Calculated properties

Nd2Tb4O9 [#10]; DFT (r2SCAN) (remark: 4f moments left out); magnetization M 0.00 μB/atom
Ti2SnO6 [#14]; r²SCAN+rVV10; ρ 5.31 g/cm^3; energy above the lowest-energy combination of other phases 12 meV/atom; cohesive energy per atom 6.27 eV atom⁻¹
KTl8ScTe6 [I4/m]; r²SCAN+rVV10; ρ 8.00 g/cm^3; cohesive energy per atom 3.06 eV atom⁻¹
Mn2Co3Be20Al5 [#119]; DFT (r2SCAN) (remark: the magnetic order is undecided); magnetization M 0.13 μB/atom